DFT results

formula	space group	functional	result
MnPt5Ga	P4/mmm	DFT (r2SCAN)	colour parameter L* 82; redness (a*) 1; color parameter b* -1; chroma in the CIE L*a*b* colour space 2
wurtz-stannite Li2CdSiS4	-	r²SCAN shifted to the HSE06 gap	direct absorption onset at α = 1 μm⁻¹ 4.17 eV; calculated absorption onset energy minus bandgap 0.31 eV; direct absorption onset at α = 10 μm⁻¹ 4.73 eV; direct contribution to the absorption coefficient at 589 nm 0.00 per μm; ideal PCE at 0.5 μm absorber thickness (direct transitions only) 0.0 %
In5Ga	Cmmm	DFT (r2SCAN)	ε_2^inter(3 eV) 4.6; ε_2^inter(5 eV) 0.98
NbCoGa	P-62m	DFT (r2SCAN)	saturation magnetization 0.28 T; spin polarization at E_F 7 %
Ti3Nb	Pmmn	DFT (r2SCAN)	colour parameter L* 81; redness (a*) 0.00; color parameter b* 2; chroma in the CIE L*a*b* colour space 2
cobalt(III) phosphate (CoPO4)	Pca2_1	r²SCAN+U	electron effective mass for density of states calculations 8.2 m_0; conduction-band effective DOS at room temperature 5.9e+20 per cm³; energy difference from the first conduction band to the next with the same spin 0.00 eV; opposite-spin CB edge relative to the overall CB minimum 0.04 eV; effective hole mass 14 m_0; hole density-of-states effective mass 10 m_0
Y2IrAl	P21/m	DFT (r2SCAN)	4d orbital population per Y atom (occupied states) 2.0; yttrium 4d band centre (filled states only, Fermi level at zero) -2.02 eV; 5d orbital population per Ir atom (occupied states) 8.1; iridium 5d band centre (filled states only, Fermi level at zero) -2.74 eV; 3p orbital population per Al atom (occupied states) 2.3; aluminum 3p band centre (filled states only, Fermi level at zero) -2.22 eV
C10H20Br2GeS4	P2/c	r²SCAN+rVV10	ΔE(VB1–VB2) 0.00 eV